{"formula": "the reaction Ir(CH2CHCH2)(CO)3(g) + 17/2 O3(g) → Ir(s) + 3 CO2(g) + 3 CO(g) + 17/2 O2(g) + 5/2 H2O(g)", "xc": "ωB97M-V with measured sublimation enthalpies", "remark": "this method missed its lab check", "reaction enthalpy at 298 K [eV]": -33.85}
{"formula": "the reaction MoHCp(CO)3* + O* → MoHCp(CO)2* + CO2* on Mo(110) precovered with 11.4 O per nm²", "case": "1.75 nm² cell", "xc": "rev-vdW-DF2", "remark": "this method missed its lab check on clean surfaces' barriers; the layer has a lower arrangement that the search missed; the barrier may be far too high, as the path may not begin at the reactant's lowest pose; the layer rearranges into a higher form than its reference, and a lower one may exist; the clean surface's cell may differ in width; the clean surface's value is doubtful", "transition-state destabilization relative to the clean surface, both energies referenced to the gas (positive = less stable) [eV]": 4.44}
{"formula": "OH-terminated m-HfO2(-111) (terminal OH: 2.3 nm⁻², bridging OH: 2.3 nm⁻²)", "case": "Al atom (in C3H7AlO; bonded to O, and to 3 O of the surface) of the adsorbed product of the step O-H* + O-AlMe(OiPr)* → (O)2Al(OiPr)* + CH4 (earlier: AlMe2(OiPr) monomer binds at O-H and loses Me as CH4), adsorbed at an areal density of 0.76/nm²", "xc": "r²SCAN+rVV10", "remark": "the product may have lower forms", "length of the Al–O bond [Å]": 1.76, "minimum Al–O bond distance to the substrate [Å]": 1.69, "largest Al(adsorbate)–O(surface) bond distance [Å]": 1.90, "height z (z = 0 at the top heavy atom of the adsorbate-free surface) [Å]": 0.0}
{"formula": "surface-hydroxylated (0001) α-Al2O3 (areal density of bridging OH = 15.3 nm⁻²)", "case": "C atom (in C10H14IrO4; bonded to H and 2 C; C-C 1.40 Å) of the adsorbed product of the step O-H* + Ir(acac)3 → O-Ir(acac)2* + Hacac, adsorbed at an areal density of 0.73/nm²", "xc": "r²SCAN ΔSCF on r²SCAN+rVV10 geometries", "remark": "not checked against measurements; the product may have lower forms", "core-level C 1s binding-energy shift (relative to C bonded to H and 2 C in gaseous Ir(acac)3) [eV]": -0.79, "initial-state part of the C 1s shift (relative to C bonded to H and 2 C in gaseous Ir(acac)3) [eV]": -0.07}
{"formula": "H–Si(110) (one Si–H bond per top-layer atom)", "case": "N atom (in N2, which has no bond to the surface; bonded to N; one of 2 alike) of reacted N2O (split into N2 (with no bond to the surface) and O (on Si)), adsorbed at an areal density of 0.80/nm²", "xc": "r²SCAN ΔSCF on r²SCAN+rVV10 geometries", "remark": "not checked against measurements; other products may be lower", "N 1s core-level shift in the initial-state approximation (referenced to N bonded to N in gas-phase N2O) [eV]": 0.02}
{"formula": "AlP (F-43m) with 6.25% of the P atoms replaced by C (1.5×10²¹ cm⁻³)", "case": "neutral dopants on a regular lattice, r2SCAN cell of the dopant-free crystal, SOC off", "xc": "r2SCAN", "remark": "the same calculation in HSE06 missed its lab check", "theoretical bandgap shift of the undoped host with the same number of holes and a uniform compensating background [eV]": 0.053, "hole optical effective mass (undoped host, same hole concentration, jellium background) [m₀]": 0.672, "unscreened intraband plasma energy ħω_p of the undoped host cell charged with an equal number of holes in jellium [eV]": 1.77}
{"formula": "amorphous SiO2 with 4.1 OH per nm²", "case": "Hf atom (in C12H28HfO4; bonded to 4 O, and to O of the surface) of reacted Hf(OiPr)4 (split into C9H21HfO3 (on O) and C3H7O (on Si)), coverage 0.34 per nm²", "xc": "r²SCAN+rVV10", "remark": "one small patch, and a learned potential made the glass; the surface is metastable, as it has a lower form; other products may be lower", "shortest Hf–O bond length [Å]": 1.91, "Hf-O bond length (max) [Å]": 2.47, "Hf–O(surf) bond length [Å]": 2.02, "height z (z = 0 at the top heavy atom of the adsorbate-free surface) [Å]": 0.6}
{"formula": "bare aluminum (111) substrate", "case": "gain peak (mostly the C-O stretch of CO bonded to Mo; the higher in wavenumber of 2 such) in the infrared difference spectrum (after less before, reacting groups only, field normal to the surface, 20 cm-1 line width) of the step Mo(CO)6 → Mo(CO)5* + CO*, 1.1 nm² per periodic cell", "xc": "r²SCAN+rVV10", "remark": "not checked against measurements; the product may have lower forms", "per-cell gain in infrared absorption intensity, given as that of one equally tall line [km/mol]": 870}